Computed values

- La2Co2Si in R-3m: MACE-MPA-0 (machine-learned potential) (remark: doubtful: the cell is unstable against strain in DFT) bulk modulus B_0 54 GPa
- Ta2CrFe in #131: MACE-MPA-0 (machine-learned potential) bulk modulus B_0 246 GPa
- CuPdTi2 in #6: MACE-MPA-0 (machine-learned potential) bulk modulus B_0 135 GPa
- TiMnCoGa in #216: MACE-MPA-0 (machine-learned potential) bulk modulus B_0 146 GPa
- Co4PdFe in #8: MACE-MPA-0 (machine-learned potential) bulk modulus B_0 172 GPa
- Zr3IrPdIn3 in #174: SevenNet-l3i5 (machine-learned potential) bulk modulus B_0 113 GPa
- CoCl2 in P-3m1: rev-vdW-DF2 bulk modulus B_0 27 GPa; vs experimental value: CoCl2 (R-3m): bulk modulus = 22.9 GPa
- AgSbTe2 in #65: r2SCAN meta-GGA bulk modulus B_0 54 GPa; vs experimental value: AgSbTe2 (Fm-3m): bulk modulus = 45 GPa
- HfNbRuNi in #99: SevenNet-l3i5 (machine-learned potential) bulk modulus B_0 191 GPa
- RhPb2 in Fm-3m: DFT-LDA bulk modulus B_0 97 GPa
- Al6PAs5 in #146: GFN1-xTB (tight binding) bulk modulus B_0 67 GPa
- MgTi2B6 in #191: PET-OMat-S (machine-learned potential) bulk modulus B_0 218 GPa
- AlS in #164: rev-vdW-DF2 bulk modulus B_0 34 GPa
- MoNi3 in #166, using the MoPd3 cell parameters: EAM (force field) bulk modulus B_0 72 GPa
- CdI2-type SnSe2: HSE06+D3(BJ) bulk modulus B_0 41 GPa
- InGa4N2As3 in #44: PET-OMat-S (machine-learned potential) bulk modulus B_0 82 GPa
- Mn3Fe3Ga2 in #47: MACE-MPA-0 (machine-learned potential) bulk modulus B_0 129 GPa
- Pt5Ag in #65: EAM (force field) bulk modulus B_0 265 GPa
- La4PTe2O in #10: r2SCAN meta-GGA bulk modulus B_0 71 GPa
- Ga2AsBi in #122: DFT (PBEsol) bulk modulus B_0 53 GPa
- MgSc2Ru in #123: HSE06 hybrid DFT bulk modulus B_0 73 GPa
- AgAlGeS4 in #82: r2SCAN meta-GGA bulk modulus B_0 41 GPa
- TaWSi3C5 in P3m1: PET-OMat-S (machine-learned potential) bulk modulus B_0 204 GPa
- ordered Cd0.75Hg0.25S0.75Se0.25 in #38: Stillinger-Weber (force field) bulk modulus B_0 61 GPa
- ordered In0.5Ga0.5As0.25Sb0.75 in #166, using the In2Ga2PSb3 cell parameters: DFT (PBEsol) bulk modulus B_0 71 GPa
- cubic perovskite CaNbO3: PET-OMat-S (machine-learned potential) bulk modulus B_0 176 GPa
- ordered Ga0.75Al0.25Sb0.25As0.75 in #156: PET-OMat-S (machine-learned potential) bulk modulus B_0 54 GPa
- PuF3 in P63/m: SevenNet-0 (machine-learned potential) bulk modulus B_0 51 GPa
- PuPd in #62: PET-OMat-S (machine-learned potential) bulk modulus B_0 72 GPa
- V3IrN in Pm-3m: PET-OMat-S (machine-learned potential) bulk modulus B_0 261 GPa
- Ru2Cu3PtAl6 in P4/mmm: r2SCAN meta-GGA bulk modulus B_0 169 GPa
- CdZr3O in #63: DFT (PBEsol) bulk modulus B_0 133 GPa